DFT results

- ZrPd2Au(100) surface in #139, 4.0 Å film: r2SCAN+SOC N(E) within ~0.2 eV of EF 1.012 states/eV per atom
- PdCuGa in I4mm, (100) surface, 6.2 Å film: WC N(E) within ~0.2 eV of EF 0.477 states/eV per atom
- Au4Cu5Zn(100) surface in #12, 13.4 Å film: r2SCAN+SOC (remark: doubtful) N(E) within ~0.2 eV of EF 0.296 states/eV per atom
- PtAgCu2(110) surface in #123, 5.9 Å film: r2SCAN+SOC (remark: doubtful) N(E) within ~0.2 eV of EF 0.385 states/eV per atom
- Ni2CuIn2(11-20) surface in #156, 8.4 Å film: DFT-HSE06 N(E) within ~0.2 eV of EF 0.448 states/eV per atom
- DyS, (110)-cut slab, about 8 Å thick: DFT-PBEsol (remark: not the ground state) N(E) within ~0.2 eV of EF 3.120 states/eV per atom, spin polarization around the Fermi energy -88.76 %, largest on-site spin moment 4.561 Bohr magnetons
- AuSn4Sb(001) surface in #15, 5.9 Å film: DFT-PBEsol N(E) within ~0.2 eV of EF 0.412 states/eV per atom
- Rh7Ni2 in P-31m, (0001) surface, 12.8 Å film: DFT-HSE06 N(E) within ~0.2 eV of EF 0.394 states/eV per atom, spin polarization around the Fermi energy -11.08 %, largest on-site spin moment 1.403 Bohr magnetons
- Ti5Co3Al2 in P4/mmm, (101) surface, 11.3 Å film: DFT-r2SCAN (remark: doubtful: two programs disagree under PBEsol) N(E) within ~0.2 eV of EF 0.694 states/eV per atom
- FeNiSe4 in #12, two-dimensional crystal, 2 layers: DFT-HSE06 N(E) within ~0.2 eV of EF 0.252 states/eV per atom, spin polarization around the Fermi energy 77.15 %, largest on-site spin moment 2.644 Bohr magnetons
- Pd3InSn2(100) surface in #63, 12.2 Å film: SOGGA N(E) within ~0.2 eV of EF 0.494 states/eV per atom
- CaAg3Ga3(010) surface in #11, 8.7 Å film: DFT-HSE06 N(E) within ~0.2 eV of EF 0.352 states/eV per atom
- ScAlGe in P4/nmm: HISS N(E) within ~0.2 eV of EF 0.404 states/eV per atom
- V4Mo(0001) surface in #166, 17.4 Å film: DFT (LDA) N(E) within ~0.2 eV of EF 1.515 states/eV per atom
- Co2Ge, (100)-cut slab, about 7 Å thick: DFT-r2SCAN N(E) within ~0.2 eV of EF 0.617 states/eV per atom, spin polarization around the Fermi energy -36.95 %, largest on-site spin moment 2.072 Bohr magnetons
- Zr3GeO(110) surface in #63, 10.1 Å film: DFT-r2SCAN N(E) within ~0.2 eV of EF 0.673 states/eV per atom
- Mg3PtPd2Ga3(10-10) surface in #189, 6.0 Å film: DFT-r2SCAN (remark: doubtful) N(E) within ~0.2 eV of EF 0.288 states/eV per atom
- ScNiP in Pnma, (001) surface, 7.0 Å film: DFT-r2SCAN N(E) within ~0.2 eV of EF 0.633 states/eV per atom
- CoNi2Al4 in #12: vdW-DF3-opt2 N(E) within ~0.2 eV of EF 0.355 states/eV per atom
- TiMo2Al in #216: r2SCAN-L N(E) within ~0.2 eV of EF 1.080 states/eV per atom, mean Fermi speed 2.413 10⁵ m/s
- Pt6Ge3Si in Amm2: DFT-PBEsol N(E) within ~0.2 eV of EF 0.402 states/eV per atom, G_VRH 56.17 GPa, aggregate Young's modulus Y (VRH) 154.0 GPa, Poisson's ratio νH in the Hill approximation 0.371, isotropic aggregate VP 4.277 km s⁻¹, vt (polycrystal) 1.938 km s⁻¹
- Zr4CuGa(101) surface in #124, 6.1 Å film: EV93 N(E) within ~0.2 eV of EF 1.298 states/eV per atom
- ordered HfTa0.5Nb0.5Ge(100) surface in #71, 5.7 Å film: r2SCAN+SOC N(E) within ~0.2 eV of EF 0.999 states/eV per atom
- CmAs in Fm-3m, (001) surface, 8.7 Å film: DFT (LDA) N(E) within ~0.2 eV of EF 0.178 states/eV per atom, spin polarization around the Fermi energy 27.55 %, largest on-site spin moment 6.648 Bohr magnetons